Q: What does HSE give for the (10-11) surface of BaAl<sub>2</sub>Ti<sub>2</sub>O<sub>8</sub> in P-3 (film thickness 4.1 Å)?
A: The E<sub>surf</sub> is 0.8 J m⁻².

Q: What does PET-MAD-S 1.6 (machine-learned potential) give for the (11-20) surface of KLaSSe in R3m (film thickness 4.3 Å)?
A: The E<sub>surf</sub> is 0.6 J m⁻².

Q: What does GGA-PBEsol give for Hf<sub>3</sub>Co<sub>3</sub>Ga in Cmcm?
A: The mean density of states in a window of roughly ±0.4 eV centred on E<sub>F</sub> is 0.812 states/eV per atom.

Q: What does GGA-PBEsol give for Ir<sub>3</sub>Rh<sub>5</sub> in P4/mmm?
A: The formation enthalpy is 0.0 eV atom⁻¹.

Task: estimate the MACE-MPA-0 (machine-learned potential) result for a neutral barium-site vacancy (14-fold site) in Ba<sub>3</sub>SrMg<sub>4</sub> in P4/mmm (32-atom cell, chemical potentials of the pure elements).
Answer: defect formation enthalpy ΔH<sub>f</sub> 1.4 eV

Q: What does LDA give for a film, in (010) orientation, of Ru<sub>2</sub>PtGa<sub>3</sub> (~13 Å thick ({110} of the parent cubic lattice), outermost Ru replaced by Ir)?
A: The computed E<sub>g</sub> is 0.0 eV.

Q: What does HSE give for Y<sub>2</sub>Ir<sub>6</sub>B in Fm-3m?
A: The atomic volume is 15 Å³/atom.

Q: What does HISS give for a nanosheet of GaSF in Pnnm (3 monolayers)?
A: The computed direct band gap is 5.445 eV and the hole effective mass (harmonic mean over directions) is 0.720 m₀.

Q: What does HSE give for SrMn<sub>2</sub>Sb<sub>2</sub> in P-3m1?
A: The computed widest DOS gap near the Fermi level E<sub>F</sub> is 0.904 eV, the computed gap between the highest occupied and lowest unoccupied levels is 0.904 eV and the maximum local spin moment is 4.532 Bohr magnetons.

Task: estimate the r²SCAN result for the (110) surface of ScV<sub>2</sub> in I4/mmm (film thickness 4.5 Å).
Answer: workfunction 2.8 eV

Q: What does GGA-PBEsol give for HfPd<sub>2</sub>P<sub>2</sub> in P-3m1?
A: The mean density of states in a window of roughly ±0.4 eV centred on E<sub>F</sub> is 0.545 states/eV per atom.

Task: estimate the HSE result for the (100) surface of AuAg<sub>4</sub>In in C2/m (film thickness 17.3 Å).
Answer: mean density of states in a window of roughly ±0.2 eV centred on E<sub>F</sub> 0.255 states/eV per atom

Q: What does MS-B86bl give for MgLaAg<sub>2</sub> in P6<sub>3</sub>/mmc (remark: doubtful: it includes the strain energy of another functional's geometry)?
A: The formation enthalpy is -0.3 eV atom⁻¹.

Task: estimate the rev-vdW-DF2 result for Sr2AuN in R-3m.
Answer: computed E<sub>g</sub> 0.5 eV

Q: What does GGA-PBEsol give for In<sub>2</sub>Al<sub>10</sub>P<sub>4</sub>Bi<sub>3</sub>As<sub>5</sub> in P1?
A: The electron band mass is 0.09 m₀.

Task: estimate the vdW-DF3-opt2 result for CdGa<sub>2</sub>SiAs<sub>4</sub> in I-42m (remark: doubtful: the gap is so narrow that the bands may be crossed or inverted).
Answer: computed E<sub>g</sub> 0.1 eV

Task: estimate the v2-sregTM result for SrRh2B2 in Fddd.
Answer: mean density of states in a window of roughly ±0.4 eV centred on E<sub>F</sub> 0.239 states/eV per atom

Q: What does GGA-PBEsol give for a tellurium-on-iodine substitution in RbGeBr<sub>2</sub>I in P2<sub>1</sub>/m (1 out of 6) (remark: doubtful: the cells may differ in a second way, such as a distortion that only some of them made, so their differences needn't come from the stated change)?
A: The substitution energy E<sub>sub</sub> is 1.6 eV.

Task: estimate the GGA-PBEsol result for Al substituting for Ni in YbNiSb in F-43m (1 in 8) (remark: doubtful).
Answer: substitution energy E<sub>sub</sub> 0.5 eV

Q: What does r²SCAN give for a neutral oxygen-site vacancy in Y<sub>3</sub>ZrO in Pm-3m (40-atom cell, chemical potentials of the pure elements)?
A: The defect formation enthalpy ΔH<sub>f</sub> is 6.3 eV.

Q: What does GAM give for the (010) surface of SrYAuSe<sub>3</sub> in P2<sub>1</sub>/m (film thickness 10.2 Å)?
A: The electron affinity is 3.8 eV.

Q: What does HISS give for a nanosheet of Nb<sub>2</sub>Sn<sub>3</sub>S<sub>10</sub> in C2/m (2 monolayers)?
A: The VBM depth below vacuum is 6.1 eV.

Task: estimate the optB88-vdW result for the (11-20) surface of RhPd in P3m1 (film thickness 9.5 Å).
Answer: computed E<sub>g</sub> 0.0 eV

Task: estimate the optB88-vdW result for a neutral silver-site vacancy in CaLaAgSe<sub>3</sub> in P2<sub>1</sub>/m (24-atom cell, chemical potentials of the pure elements).
Answer: defect formation enthalpy ΔH<sub>f</sub> 0.8 eV